Calculated properties

We ran PBEsol on Sr on Ga's site in wurtzite GaN in P63mc (charge -1) (remark: from a small supercell, whose images affect the defect strongly) and found that its on-site force constant of Sr along the softest direction is 14.1 eV/Å², its intermediate principal value of the onsite force-constant tensor Φii of the strontium atom is 15.2 eV/Å² and its largest eigenvalue of the on-site force-constant matrix of Sr is 15.2 eV/Å². We ran r2SCAN on substitutional Sr in cubic diamond (carbon) (-1 charge state with 1 unpaired e⁻) (remark: its structure depends on the supercell's size) and found that its on-site force constant of Sr along the softest direction is 23.7 eV/Å², its intermediate principal value of the onsite force-constant tensor Φii of the strontium atom is 32.1 eV/Å² and its largest eigenvalue of the on-site force-constant matrix of Sr is 44.3 eV/Å². When Sr replacing Si in 4H-silicon carbide (polytype 4H, cubic (k) Si lattice site, charge state q = -2) is calculated with PBEsol (remark: from a small supercell, whose images affect the defect strongly), the Sr self-force constant (same in all directions) is 16.9 eV/Å².